crystal; case; functional; total spin-up minus spin-down population of the C atoms [electrons]; total spin-up minus spin-down population of the Si atoms [electrons]; total spin-up minus spin-down population of the Ti atoms [electrons]
4H-silicon carbide; titanium dopant on a silicon site neighboring a silicon-site vacancy, 4H polytype, charge -3, spin 1/2, on the hexagonal site of Si and the quasi-cubic site of Si, about C1 symmetry; DD-PBE0 on HSE06 geometries; 0.94; 0.05; 0.01